First-principles data

## V6RhGe (Pm-3)
r2SCAN meta-GGA results
mean Bader charge (V): 0.57 e
mean Bader charge (Rh): -2.02 e
mean Bader charge (Ge): -1.40 e

## Tl2CdSnSe4 (I-42m)
r2SCAN+rVV10 results
mean Bader charge (Tl): 0.57 e
mean Bader charge (Cd): 0.80 e
mean Bader charge (Sn): 1.26 e
mean Bader charge (Se): -0.80 e

## Sc2SeBr2 (R-3m)
r2SCAN+rVV10 results
mean Bader charge (Sc): 1.60 e
mean Bader charge (Se): -1.69 e
mean Bader charge (Br): -0.75 e

## Sn2SiS4 (P21/c)
r2SCAN+rVV10 results
mean Bader charge (Sn): 1.11 e
mean Bader charge (Si): 2.70 e
mean Bader charge (S): -1.23 e

## Au5Zn (Cmmm)
r2SCAN meta-GGA results
mean Bader charge (Au): -0.14 e
mean Bader charge (Zn): 0.72 e

## Ba6Pd2PtAg (R3)
r2SCAN meta-GGA results
mean Bader charge (Ba): 1.04 e
mean Bader charge (Pd): -1.60 e
mean Bader charge (Pt): -1.76 e
mean Bader charge (Ag): -1.27 e

## Cs2Np2PuTe6 (C2/m)
r2SCAN+rVV10 results
mean Bader charge (Cs): 0.78 e
mean Bader charge (Np): 1.68 e
mean Bader charge (Pu): 1.62 e
mean Bader charge (Te): -1.09 e

## Bi24B2O39 (P1)
r2SCAN meta-GGA results
mean Bader charge (Bi): 1.87 e
mean Bader charge (B): 2.41 e
mean Bader charge (O): -1.28 e

## KSnVTe4 (Pm)
r2SCAN+rVV10 results
mean Bader charge (K): 0.80 e
mean Bader charge (Sn): 0.87 e
mean Bader charge (V): 1.20 e
mean Bader charge (Te): -0.72 e

## Cs3ICl6 (Pbam)
r2SCAN+rVV10 results
mean Bader charge (Cs): 0.87 e
mean Bader charge (I): 1.09 e
mean Bader charge (Cl): -0.62 e

## Na3Sr3Bi2P (P-62m)
r2SCAN+rVV10 results
mean Bader charge (Na): 0.77 e
mean Bader charge (Sr): 1.36 e
mean Bader charge (Bi): -2.10 e
mean Bader charge (P): -2.20 e

## FePd12Al3 (P4/mmm)
r2SCAN meta-GGA results
mean Bader charge (Fe): 0.85 e
mean Bader charge (Pd): -0.51 e
mean Bader charge (Al): 1.74 e